| Compound | Method | ΔHr(T = 298 K) [kJ/mol] |
|---|---|---|
| the gas-phase protolysis InCl3 + HBr → InBrCl2 + HCl | CCSD(T)//ωB97X-D3(BJ) | -19.7 |